- zinc silicate (I-42d), under an applied pressure of 9 GPa: r2SCAN+D3(BJ)-ATM ε(0) 10.8; vs expt.: Zn2SiO4 (willemite, R-3) at ambient pressure: static permittivity = 6.5 (ceramic, at microwave frequency)